{"compound": "Sc2S2Se", "space_group": "Immm, No. 71", "system": "+3% shear strain between [001] and [100]", "method": "HSE06 hybrid DFT", "calculated E_gap [eV]": 2.17}